Calculated properties

When BiIn₂O₈Ta (Cmmm) is calculated with r2SCAN, the avg. Bader vol. (Bi) is 12.9 Å3, the avg. Bader vol. (In) is 11.4 Å3, the avg. Bader vol. (Ta) is 9.2 Å3 and the avg. Bader vol. (O) is 13.6 Å3.